Simulation summary

the gas-phase dissociative ionization e⁻ + AlMe2(NMe3) → AlMe(NMe3) + CH3⁺ + 2 e⁻ | CCSD(T)//ωB97X-D3(BJ) (remark: not checked against measurements) | E_th (thermochemical, 0 K) 12.12 eV
unpassivated, adsorbate-free Ge(001) surface, 2×1, reaction SiH4(g) → SiH3* + H* (dissociative adsorption; SiH3 goes to the Sn atom and H to the Ge atom) at neighbouring atoms of two dimers in one row (bare Ge and bare Sn), 2.56 nm² supercell | transition-state theory on HSE06-D3(BJ)//r2SCAN+rVV10 (remark: r2SCAN+rVV10 missed its lab check on barriers) | log10(rate/s⁻¹) per free site from the gas at 1 Torr, 300 °C -0.7 | log10(rate/s⁻¹) per free site from the gas at 1 Torr, 400 °C -0.2 | log10(rate/s⁻¹) per free site from the gas at 1 Torr, 500 °C 0.3 | base-10 logarithm of the rate constant (s⁻¹) at 300 °C, with the adsorbed state as the initial state 4.8 | base-10 logarithm of the rate constant (s⁻¹) at 400 °C, with the adsorbed state as the initial state 5.9 | base-10 logarithm of the rate constant (s⁻¹) at 500 °C, with the adsorbed state as the initial state 6.6
beta-gallia [C2/m], Cu on the Ga site, charge 0, spin 1, on the Ga site with 6 O at a mean 2.00 Å, about Cs symmetry, nucleus: Ga with 4 O at 1.83 to 1.87 Å, 3.28 Å from the atom with the most spin | HSE06 | ⁶⁹Ga quadrupolar coupling constant C_Q 15.5 MHz | EFG asymmetry parameter η 0.85 | atomic spin population (Voronoi partitioning) 0.000 electrons | spin-up minus spin-down s occupation in the atom's PAW sphere -0.001 electrons | site-projected net spin of p character (PAW sphere) -0.001 electrons | d contribution to the site's PAW-sphere spin magnetisation 0.002 electrons
Al_Co substitutional defect at the Σ5 (310)[001] symmetric tilt GB in CoSi2 (fluorite), areal solute density 1/0.89 nm⁻² | PBEsol (remark: not checked against measurements; the fracture surfaces are metastable) | Rice-Wang strengthening energy per solute atom (positive = strengthening, negative = embrittling), solute left at its as-cleaved site -0.70 eV
InP (indium(III) phosphide), Ru in an interstitial position, in the energetically most favorable arrangement on its migration route | r²SCAN (remark: a rival form or path lies close; this method missed its lab check) | lowest eigenvalue of the elastic dipole tensor in charge state 0 (positive for lattice expansion) 2.6 eV | median of the three elastic dipole tensor eigenvalues for the defect with charge 0 (positive when the crystal tends to expand) 2.6 eV | maximum eigenvalue of the elastic dipole tensor P_ij for q = 0 (positive = expansive) 10.4 eV
AlB2-type BaGa2 | r2SCAN + Boltzmann transport with electron-phonon scattering (remark: this method missed its lab check) | phonon-limited electrical resistivity along a at 295 K 64.8 μΩ·cm | phonon-limited electrical resistivity along c at 295 K 212 μΩ·cm | phonon-limited ρ (295 K, from direction-averaged σ) 84.3 μΩ·cm | electron mean free path at 295 K, ρλ/ρ_ph 3.11 nm
AlSb [F-43m], Cu on Al's site, charge -2, no free-carrier scattering, 1e20 defects/cm³ | HSE06 (partly with r2SCAN force constants) + T-matrix and Boltzmann transport (remark: the same calculation in r2SCAN missed its lab check on dopants that give free carriers) | phonon thermal conductivity at 300 K with the defect's mass mismatch but unchanged force constants 55.1 W/(m·K)
wurtzite-structure GaN with 25% of its cation sites occupied by Sc, (0001) layer, +1% biaxial strain, one quasi-random Ga36Sc12N48 structure, lowest polarization-inversion path found with no constraint on the path, 48 formula units | HSE06 on r2SCAN+rVV10 geometries (remark: not checked against measurements) | ferroelectric switching barrier 85.5 meV per formula unit
one added water molecule (whole or as two hydroxyls) in amorphous InGaZnO4 of low density (5.24 g/cm³), at a site beside a void where it rests at charge 0 as two hydroxyls, with O bonded to Zn at 1.99 Å, Zn at 2.04 Å, In at 2.25 Å, and O bonded to Zn at 2.02 Å, In at 2.18 Å | HSE06 (remark: a learned potential made the glass; not checked against measurements, and a related check on crystals missed; one site in one model) | E(2 OH) − E(intact molecule) -0.06 eV
cation-anion co-doped bulk GaN in the graphite-like hexagonal phase (sheets held planar, Be replacing 8.33% of cations and O replacing 8.33% of anions), unstressed, disorder represented by a single Ga44Be4N44O4 quasirandom cell | LDA (remark: not checked against measurements) | ΔE relative to wurtzite 433.6 meV per formula unit
non-crystalline In–Ga–Zn oxide with [In]:[Ga]:[Zn] = 2:1:1, O atom (bonded to 3 In; 2.84 Å from the defect) at an O vacancy holding one H (charge +1; as H on metal; the missing O was bonded to 3 In and 1 Zn; nearest metals Zn at 1.9 Å, In at 2.2 Å, In at 2.4 Å, In at 2.6 Å and In at 3.5 Å) | HSE06 on r2SCAN geometries (remark: such values missed their lab check; a learned potential made the glass) | nuclear quadrupole coupling constant C_Q of ¹⁷O 6.60 MHz
a single Cu adatom at an A step (with a square microfacet), with Zn in every second site of its edge, of Cu(111) | transition-state theory on PBEsol with r2SCAN+rVV10's prefactor (remark: the same calculation in r2SCAN+rVV10 missed its lab check on barriers; the added element's arrangement is assumed; only a scale, as the barrier is under 3 kT) | intralayer hop rate per path on the terrace, 25 °C 1.9e+11 s⁻¹ | intralayer hop rate per path on the terrace, 100 °C 3.1e+11 s⁻¹ | intralayer hop rate per path on the terrace, 250 °C 5.2e+11 s⁻¹ | intralayer hop rate per path on the terrace, 400 °C 7e+11 s⁻¹
wurtzite-structure AlN with 8.33% of its cation sites occupied by Y, (0001)-oriented film at -1% biaxial strain, single Al44Y4N48 special quasirandom structure | r2SCAN+rVV10 | average Born effective charge of Al perpendicular to the c axis 2.55 e | mean transverse (Born) effective charge Z*_T of Al for displacement and polarization along c 2.69 e | average Born effective charge of Y perpendicular to the c axis 3.23 e | mean transverse (Born) effective charge Z*_T of Y for displacement and polarization along c 3.33 e | average Born effective charge of N perpendicular to the c axis -2.61 e | mean transverse (Born) effective charge Z*_T of N for displacement and polarization along c -2.75 e
gaseous Nb(OH)3, name: trihydroxoniobium | CCSD(T)//ωB97X-D3(BJ) (remark: not checked against measurements; spin-contaminated) | vertical detachment energy (VDE) of the anion 0.81 eV
amorphous SiO2 on amorphous InGaZnO4 (model 2), Si atom (bonded to 4 O at 1.59 to 1.63 Å; 6.2 Å into the amorphous SiO2 from the interface) in a stack | HSE06 ΔSCF (remark: atoms' shifts narrowly missed their lab check; one small model of the interface; the frozen core made Si's shifts 12% too large in test molecules) | Si 2p core-level shift with respect to the mean binding energy in the a-SiO2 interior -0.29 eV
Si (elemental silicon), substitutional Y, most favourable atomic arrangement for each defect charge | DD-r2SCAN | lowest eigenvalue of the elastic dipole tensor in charge state 0 (positive for lattice expansion) 5.2 eV | median of the three elastic dipole tensor eigenvalues for the defect with charge 0 (positive when the crystal tends to expand) 6.3 eV | maximum eigenvalue of the elastic dipole tensor P_ij for q = 0 (positive = expansive) 10.8 eV
epitaxial Os strained to the in-plane lattice of Re(0001), 1 monolayer | r2SCAN+rVV10 | Φ 4.92 eV | d_min(first layer–Re_sub) 2.59 angstrom | average Bader charge of the first-layer atoms -0.24 e | magnitude of the Hirshfeld spin moment per top-layer atom 0.00 Bohr magnetons | top-layer d-band centroid relative to the Fermi energy -1.61 eV
H2S(ads) on bare α-phase Al2O3(1-102), coverage 0.82 × 10¹⁴ cm⁻², molecular state | r2SCAN+rVV10 (remark: at best metastable, as a reacted form is lower in r2SCAN+rVV10) | E_def(surface) 0.13 eV | energy cost of distorting the adsorbate from its free geometry to its adsorbed geometry 0.00 eV | adsorbate-surface interaction energy relative to the deformed fragments -0.96 eV | nonlocal vdW term of the adsorption energy -0.17 eV | change in zero-point vibrational energy on adsorption 0.08 eV | highest harmonic wavenumber of the adsorbate 2687 cm-1
gas-phase reaction AlF3(SMe2) → AlF3 + Me2S | a collision-limit estimate on CCSD(T)//PBE0-D3(BJ) (remark: not checked against measurements) | log₁₀ of the upper-bound high-pressure-limit rate coefficient in s⁻¹ at 200 °C 4.3 | log₁₀ of the upper-bound high-pressure-limit rate coefficient in s⁻¹ at 300 °C 6.6 | log₁₀ of the upper-bound high-pressure-limit rate coefficient in s⁻¹ at 400 °C 8.2
hydroxylated wurtzite ZnO(10-10), with 3.0 terminal OH, 3.0 bridging OH and 3.0 H2O per nm², surface O atom (bonded to H and 3 Zn; donating an H bond to O; 1.6 Å below the surface's top heavy atom; one of 4 alike) | PBEsol ΔSCF on r2SCAN+rVV10 geometries | O 1s photoelectron peak position on a vacuum-referenced binding-energy scale calibrated with one experimental line 536.55 eV | ΔE_B(O 1s) relative to the substrate line 1.51 eV
gas-phase reaction InMe2(iBu) → InHMe2 + Me2C=CH2 | ωB97M(2)//PBE0-D3(BJ) (remark: not checked against measurements) | reaction enthalpy ΔH_r at T = 298 K 87.4 kJ/mol
amorphous Ta2O5 surface bearing 4.7 OH groups per nm², reaction MoCl5 → MoCl4* + Cl* at a full inhibitor layer of acetylacetone (enol) (bound by Hacac + OH* → C5H7O2* + H2O; 3.1 per nm²), less one molecule per cell,, surface cell area 1.27 nm² | HSE06-D3(BJ)//r2SCAN+rVV10 (remark: not checked against measurements; from a constrained structure, not a true saddle; one patch of a glass that a learned potential made; the reference layer relaxed to a lower form; the slab has a lower form) | energy of the transition state with respect to the separated reactants -1.13 eV | activation barrier from the adsorbed state 0.43 eV
Zr(NMe2)4 adsorbed on bare Co(0001), coverage 0.68 × 10¹⁴ cm⁻², molecular state | vdW-DF2 | shortest Zr-Co bond length between adsorbate and surface 2.99 angstrom
bare Mo(110), reaction C4H10N* → C4H9* + HN* at a full inhibitor layer of butylamine (bound by BuNH2 → C4H10N* + ½ H2; 5.9 per nm²), 1.54 nm² cell | rev-vdW-DF2//r2SCAN+rVV10 (remark: r2SCAN+rVV10 missed its lab check on layers' densities and losses) | activation barrier 1.31 eV
pristine β-Si3N4(0001), C atom (in CH3O; bonded to 3 H and O) of reacted MeOH (split into CH3O (on Si) and H (on N)), coverage = 0.67/nm2 | PBEsol ΔSCF on r2SCAN+rVV10 geometries (remark: its lab check passed, but had no case like this; the surface is metastable, as it has a lower form; other products may be lower) | C 1s XPS peak position on a binding-energy scale zeroed at the adsorbate-free surface's vacuum level and calibrated with one measured line 291.34 eV
adsorbed Cl atom on Ni/Si-terminated NiSi(111) in the presence of preadsorbed Si (13.0 atoms nm⁻²), supercell area of 1.16 nm² | RPBE//rev-vdW-DF2 (remark: the same calculation in rev-vdW-DF2 missed its lab check on clean surfaces) | adsorbate binding energy (negative = attractive) -3.20 eV | shift in adsorption energy vs. the clean surface (positive if weaker) 0.25 eV
gas-phase reaction Pd(acac)2 → Pd(acac) + acac, acac: acetylacetonato | a collision-limit estimate on PBE0-D3(BJ) (remark: not checked against measurements) | log₁₀ of the upper-bound high-pressure-limit rate coefficient in s⁻¹ at 200 °C -14.7 | log₁₀ of the upper-bound high-pressure-limit rate coefficient in s⁻¹ at 300 °C -8.2 | log₁₀ of the upper-bound high-pressure-limit rate coefficient in s⁻¹ at 400 °C -3.7
hydrogen-terminated Si(110) surface, reaction H* + H* → H2(g) (recombinative desorption) at two bonded surface atoms (Ge-H and Ge-H), 1.25 nm² supercell | HSE06-D3(BJ)//r2SCAN+rVV10 with a CCSD(T) cluster correction (remark: not checked against measurements; other bonds change too; the surface rearranged as it relaxed) | energy of reaction to the separated products 1.59 eV | energy of reaction to the adsorbed products (desorption not included) 1.52 eV | product desorption energy 0.06 eV
thermal ALD of Al3Ti on Al-terminated Al3Ti(110) from Ti(N(CH3)2)4, then Al(CH3CH(CH2)CH3)3, doses: 10 Pa for 2 s then 100 Pa for 10 s, with 5 s purges | a mean-field microkinetic model on optB88-vdW//rev-vdW-DF2 (worse than guessing on published processes) (remark: this model missed its lab check; the model has no sink for the precursor's carbon, so any that stays limits growth; saturation is unsure, as dense layers rebuild the surface; the cycles deposit an excess of the co-reactant's metal, off the film's composition, with solid AlN favoured; the co-reactant alone keeps depositing its own metal) | net Al atom uptake per ALD cycle at 200 °C 390 atoms/nm² | net Ti atom uptake per ALD cycle at 200 °C 0.24 atoms/nm²
aqueous conversion of [Ru(SO4)(H2O)5]⁺ (octahedral, doublet, ligand bound by 1 sulfuryl O) to [Ru(HSO4)(OH)(H2O)4]⁺ (octahedral, doublet, ligand bound by 1 sulfuryl O, protonated at sulfuryl O), balanced by liquid water; ligand, in any protonation state: sulfate | LC-ωPBE-D3(BJ)/SMD//B3LYP-D4 with no outer waters (remark: not checked against measurements) | standard ΔG at 25 °C 10.2 kJ/mol
an extra F atom in amorphous Ru50Ta50, in one cell, at the highest saddle of the easiest endless path, with nearby atoms Ta 2.07, Ta 2.08, Ru 2.18 Å away | r²SCAN (remark: a learned potential made the glass) | q_Bader(F) -0.81 e | approx. partial volume V_F 9.3 Å³ | Δr_max over all host atoms (found for Ru) 1.31 angstrom
aqueous cleavage of the Si-N bond of Si(OH)-NH at a corner of the cage Si4(NH)6, whose other corners bear H (a cluster model of silicon nitride) by water, direct reaction in pure water with 3 more waters included explicitly, no intermediate adduct | PBE0-D3(BJ)/SMD//B3LYP-D4 (remark: this method missed its lab check; ωB97M-V's Si-N barriers are far below those from measured etch rates) | maximum Gibbs energy rise from the reactants or any minimum to a later transition state at 25 °C 56.0 kJ/mol | log10(k_Eyring/s⁻¹) per bond at 25 °C in pure water 3.0